Task: estimate the r²SCAN+rVV10 result for the reaction Ge-O-H* + InMe3 → Ge-O-InMe2* + CH4 (next cycle's ligand exchange; following O-H* + GeCl4 → O-GeCl3* + HCl and then O-GeCl3* + H2O → O-GeCl2(OH)* + HCl and then O-GeCl2(OH)* + H2O → O-GeCl(OH)2* + HCl and then O-GeCl(OH)2* + H2O → O-Ge(OH)3* + HCl; the grafted Ge is bonded to one O of the surface) on α-cristobalite SiO2(101) with a single-silanol surface concentration of 4.9 × 10¹⁴ cm⁻² (1.63 nm² cell).
Answer: equilibrium length of the product's newly created In-O bond 2.12 Å